Simulation summary

(11-20)-oriented RaCa2As2 surface [P-3m1], 7.3 Å film / HSE06 / calculated energy band gap 1.13 eV
(100)-oriented SrPdSb surface [I4_1md], 6.7 Å film / r2SCAN / γ_surf 0.98 J/m^2
LiMnZrS4 [Imma] / PBEsol / average volume per atom 19.1 Å³ per atom
TaPtS2Se2 [P3m1], neutral platinum antisite on the tantalum site, 24-atom cell, from the pure elements / MACE-MPA-0 (machine-learned potential) (remark: doubtful: it includes the strain energy of another functional's geometry) / ΔE_f 1.84 eV